DFT results

When Al(C2H5)2Cl adsorbed on the Al-terminated Al3Ta(110) surface is calculated with rev-vdW-DF2 (remark: some starts fell apart, so it may be short-lived), the Al-Cl bond length within the adsorbate is 2.38 Å. When Al(CH3CH(CH2)CH3)2Cl on the Al termination of Al3Ti(110) is calculated with rev-vdW-DF2 (remark: some starts fell apart, so it may be short-lived), the Al-Cl bond length within the adsorbate is 2.44 Å.